First-principles data

## amorphous In-Ga-Zn oxide (In:Ga:Zn = 5:1:3), In atom (bonded to 7 O; to 6 O without the defect; 3.91 Å from the defect) at an O vacancy holding one H (charge -1; as H on metal; the missing O was bonded to 3 In and 1 Zn; nearest metals In at 1.7 Å, Zn at 2.1 Å, In at 2.5 Å, In at 2.6 Å and In at 3.4 Å)
r2SCAN results
remark: such values missed their lab check, which had only other elements; a learned potential made the glass; it may ionize in a larger cell; metals trap two of the electrons, and in HSE06 such forms are almost never as stable as charge +1
quadrupole coupling C_Q of ¹¹⁵In: 149 MHz
field-gradient asymmetry η: 0.12

## crystalline GaAs (F-43m) containing 6.25 Te_As impurities per hundred As sites (1.4×10²¹ cm⁻³), periodically repeated neutral dopants, lattice constants fixed at the undoped r2SCAN values, no SOC
TASK on r2SCAN geometries results
remark: not checked against measurements; the sampled k-points may miss some valleys
Fermi level above the conduction band edge (undoped host with as many electrons in jellium): 0.802 eV